r²SCAN-D4/SMD//B3LYP-D4 with no outer waters run on aqueous conversion of [Sr(NO3)(OH)(H2O)6] (distorted dodecahedral, singlet, ligand bound by 1 O) to [Sr(NO3)(OH)(H2O)5] (capped trigonal prismatic, singlet, ligand bound by 1 O), balanced by liquid water; ligand, in any protonation state: nitrate (remark: not checked against measurements) finished: standard ΔG at 25 °C = -6.8 kJ/mol
LC-ωPBE-D3(BJ)/SMD//B3LYP-D4 with no outer waters run on aqueous conversion of [Cu(C2H3O3)(H2O)] (distorted T-shaped, singlet, ligand bound by 1 alcohol OH and 1 carboxyl O, protonated at coordinated alcohol O) to [Cu(C2H3O3)(H2O)2] (T-shaped, singlet, ligand bound by 1 carboxyl O, protonated at alcohol O), balanced by liquid water; ligand, in any protonation state: glycolate (remark: not checked against measurements) finished: standard ΔG at 25 °C = 3.9 kJ/mol
r²SCAN-D4/SMD//B3LYP-D4 with no outer waters run on aqueous conversion of [Zr(C8H4O4)(OH)2(H2O)3] (capped octahedral, singlet, ligand bound by 2 carboxyl O) to [Zr(C8H5O4)(OH)3(H2O)2] (octahedral, singlet, ligand bound by 1 carboxyl O, protonated at carboxyl O), balanced by liquid water; ligand, in any protonation state: phthalate (remark: not checked against measurements) finished: standard ΔG at 25 °C = 4.4 kJ/mol
LC-ωPBE-D3(BJ)/SMD//B3LYP-D4 with no outer waters run on aqueous conversion of [Ce(H3SiO4)2(H2O)6]²⁺ (dodecahedral, singlet, ligand bound by 2 O, protonated at O ×6) to [Ce(H3SiO4)2(H2O)5]²⁺ (dodecahedral, singlet, ligand bound by 2 O and 1 OH, protonated at O ×5 and coordinated O), balanced by liquid water; ligand, in any protonation state: silicate (remark: not checked against measurements) finished: standard ΔG at 25 °C = 4.9 kJ/mol
r²SCAN-D4/SMD//B3LYP-D4 with no outer waters run on aqueous conversion of [Au(C10H13N2O8)(OH)]⁻ (distorted square pyramidal, singlet, ligand bound by 2 amine N and 2 carboxyl O, protonated at carboxyl O) to [Au(C10H13N2O8)(OH)]⁻ (square planar, singlet, ligand bound by 2 amine N and 1 carboxyl O, protonated at carboxyl O), ligand, in any protonation state: ethylenediaminetetraacetate (remark: not checked against measurements) finished: standard ΔG at 25 °C = 6.5 kJ/mol
PBE0-D3(BJ)/SMD//B3LYP-D4 with no outer waters run on the aqueous conversion of [Hg(C3H4N2)2(H2O)2]²⁺ (roughly seesaw, singlet, ligand bound by 2 ring N, protonated at ring N ×2) to [Hg(C3H4N2)2]²⁺ (linear, singlet, ligand bound by 2 ring N, protonated at ring N ×2), balanced by liquid water; ligand, in any protonation state: imidazole (remark: not checked against measurements) finished: standard ΔG at 25 °C = -6.8 kJ/mol
r²SCAN-D4/SMD//B3LYP-D4 with no outer waters run on aqueous conversion of [In(C4H4O6)(OH)(H2O)4] (octahedral, singlet, ligand bound by 1 carboxyl O, protonated at alcohol O ×2) to [In(C4H4O6)(OH)(H2O)2] (octahedral, singlet, ligand bound by 1 alcohol OH and 2 carboxyl O, protonated at alcohol O and coordinated alcohol O), balanced by liquid water; ligand, in any protonation state: L-tartrate (remark: not checked against measurements) finished: standard ΔG at 25 °C = 4.4 kJ/mol
PBE0-D3(BJ)/SMD//B3LYP-D4 with no outer waters run on the aqueous conversion of [Ce(C3H2O4)2(OH)(H2O)2]²⁻ (distorted pentagonal bipyramidal, doublet, ligand bound by 4 carboxyl O) to [Ce(C3H2O4)2(OH)(H2O)3]²⁻ (dodecahedral, doublet, ligand bound by 4 carboxyl O), balanced by liquid water; ligand, in any protonation state: malonate (remark: not checked against measurements) finished: standard ΔG at 25 °C = 10.3 kJ/mol